Formula & Symmetry & System & Functional & Remark & Result \\
\hline
Ca2MgCu2 & P-3m1 & neutral Cu vacancy, 30-atom cell, from the pure elements & r2SCAN-L & doubtful: it includes the strain energy of another functional's geometry & formation energy 0.2 eV \\
AgMgKSe$_2$ & No. 67 & neutral K on the Ag site, 30-atom host supercell & PBEsol+D3 & - & calculated widest gap near the Fermi level 1.680 eV; calculated gap between filled and empty levels 1.680 eV \\
Cu$_4$FeS$_4$ & No. 121 & - & rMS-RPBEl & - & density of states within about 0.4 eV of the Fermi level 0.354 states/eV per atom; spin polarisation near the Fermi level 63.71 %; largest spin moment on one atom 3.161 μB \\
K$_{4}$ZnSb$_{2}$ & R$\bar{3}$m, no. 166 & - & HSE12 & - & calculated smallest direct gap 1.683 eV \\
Ba2Pd6CuP & R-3m & (11-20) surface, 13.6 Å film & r2SCAN & - & surface energy 1.0 J/m2 \\
YAsTe & P4/nmm & - & r2SCAN & - & density of states within about 0.4 eV of the Fermi level 0.312 states/eV per atom \\
In$_4$Ag & No. 139 & neutral In vacancy defect (next to 4 Ag and 8 In), 25-atom supercell, Ag-rich conditions & PET-OMat-S (machine-learned potential) & - & formation energy 0.3 eV \\
NbTaPbBaO$_6$ & No. 139 & - & BEEF-vdW & - & calculated band gap 0.0 eV \\
Ga$_4$Zn$_2$Ta & No. 139 & Pb-for-Ga substitution, site fraction 1/16 & PBEsol & - & density of states within about 0.4 eV of the Fermi level 0.387 states/eV per atom \\
PdRb$_2$H$_4$ (100) & No. 136 & 14.5-Å-thick slab & BEEF-vdW & doubtful: it includes the strain energy of another functional's geometry & surface energy 0.2 J/m2 \\
Ca$_4$CdO$_5$ & No. 12 & - & r2SCAN & - & density 4.269 g/cm³; mean distance to the nearest neighbour 2.380 Å; lattice constant a 11.21 Å; lattice constant b 3.394 Å; lattice constant c 8.278 Å; β of the conventional cell 119.4 ° \\
AlGa$_2$As$_3$ & No. 119 & - & HSE06 & - & calculated band gap 1.8 eV \\
CuBaSi$_2$O$_6$ & No. 139 & neutral Cu on the Si site, 40-atom host supercell & r2SCAN & - & net spin moment of the cell 2.95 μB; largest spin moment on one atom 0.682 μB \\
In$_2$Au$_2$Mg$_3$Ge$_2$ & No. 8 & - & HSE06 & - & volume 21 Å³/atom \\
Ga$_2$Se$_3$ & No. 12 & - & PBEsol+D3(BJ) & - & electron effective mass 0.15 m_e \\
scheelite NbLuO$_4$ & - & - & PBEsol & - & lowest optical phonon at the zone centre (negative if imaginary) 99.85 cm⁻¹ \\
SrAl2As2 & P63/mmc & (11-20) surface, 6.0 Å film & r2SCAN & - & work function 4.0 eV \\
RuTl$_2$Cl$_2$Br$_4$ (001) & No. 12 & 17.5-Å-thick slab & r2SCAN & - & magnetic moment 0.2 μB/atom \\
SnZrHf$_2$S$_8$ & No. 6 & atomically thin sheet, 1L nanosheet & r2SCAN+D3(BJ) & - & formation energy -1.5 eV/atom \\
ordered CrSeCl$_{0.5}$I$_{0.5}$ & No. 25 & - & LDA & - & largest spin moment on one atom 3.346 μB \\
ordered InTa$_{0.25}$Nb$_{0.75}$O$_4$ & No. 5 & - & PBEsol & - & electron effective mass 2.34 m_e \\
AlIn$_2$As$_3$ (010) & No. 44 & 6.3-Å-thick slab & r2SCAN & - & surface energy 0.7 J/m2 \\
Cr$_2$Ti & No. 227 & Na-for-Ti substitution, site fraction 1/8 & PET-OMAD-S (machine-learned potential) & - & substitution energy 4.1 eV \\
Ba2SrPd & Immm & (010) surface, 6.1 Å film & r2SCAN+SOC & - & density of states within about 0.2 eV of the Fermi level 0.983 states/eV per atom \\